According to rev-vdW-DF2 on r2SCAN+rVV10 geometries, a single F atom on a pristine freestanding 1H-MoS2 monolayer (remark: r2SCAN+rVV10 missed the one such barrier measured; bonds of the sheet break open; partly strain, at r2SCAN+rVV10's lattice constant) has an energy relative to the free atom (at the transition state for passing through) of 1.40 eV and an energy relative to ½ F2 (at the transition state for passing through) of 2.58 eV.